triclinic CsPuSiS₄ (P-1) | r2SCAN+rVV10 | opposite-spin valence band edge below the VBM 1.13 eV | opposite-spin CBM relative to the overall CBM 1.60 eV
tetragonal Pt₂FeGa (P4/mmm) | r2SCAN | per-atom electron population of the occupied Pt(5d) states 9.0 | mean energy of the filled platinum 5d states measured from the Fermi level -3.95 eV | per-atom electron population of the occupied Fe(3d) states 6.5 | mean energy of the filled iron 3d states measured from the Fermi level -3.34 eV | per-atom electron population of the occupied Ga(4s) states 1.3 | mean energy of the filled gallium 4s states measured from the Fermi level -7.43 eV
monoclinic Ti₈CuSb₂ (C2/m) | r2SCAN | DOS at EF 0.77 per eV per atom
orthorhombic SrNdCuSe₃ (Cmcm) | r2SCAN+rVV10 | heat of formation -1.8 eV atom⁻¹
tetragonal ScHf₂Co₃ (P4/mmm) | r2SCAN | mean atoms-in-molecules (AIM) basin volume for Sc 10.9 Å^3 | mean atoms-in-molecules (AIM) basin volume for Hf 13.9 Å^3 | mean atoms-in-molecules (AIM) basin volume for Co 18.7 Å^3
BiFe2ScO6 (R3) | r2SCAN+U | hole effective mass mh* in the (001) plane 2.6 mₑ | mh* along c 2.2 mₑ
tetragonal CaNi₄GeP₂ (P4/mmm) | r2SCAN | electric field gradient Vzz at P 6.39 ×10²¹ V/m² | P quadrupolar asymmetry parameter ηQ 0.00
orthorhombic CaLa₃Ge₂ (Pmc2₁) | r2SCAN | per-atom electron population of the occupied La(5d) states 2.2 | mean energy of the filled lanthanum 5d states measured from the Fermi level -1.61 eV | per-atom electron population of the occupied La(4f) states 0.1 | mean energy of the filled lanthanum 4f states measured from the Fermi level -1.17 eV | per-atom electron population of the occupied Ge(4s) states 1.4 | mean energy of the filled germanium 4s states measured from the Fermi level -7.94 eV
tetragonal BaCuAuP (P4/nmm) | r2SCAN | imaginary part of the interband dielectric function at 0.5 eV 34 | imaginary part of the interband dielectric function at 0.75 eV 11 | imaginary part of the interband dielectric function at 1 eV 9.1 | imaginary part of the interband dielectric function at 1.25 eV 7.7 | imaginary part of the interband dielectric function at 1.5 eV 7.9 | imaginary part of the interband dielectric function at 2 eV 7.6
monoclinic Na₃VCl₆ (C2) | r2SCAN+U+rVV10 | mean atoms-in-molecules (AIM) basin volume for Na 8.9 Å^3 | mean atoms-in-molecules (AIM) basin volume for V 9.4 Å^3 | mean atoms-in-molecules (AIM) basin volume for Cl 32.8 Å^3
tetragonal Mg₅In₄Al (P4/mmm) | r2SCAN | volume 22 Å^3/atom
Rb2Ag2ZrS4 (C222) | HSE06 | calculated minimum direct band gap 3.42 eV | calculated Eg^SOC 2.95 eV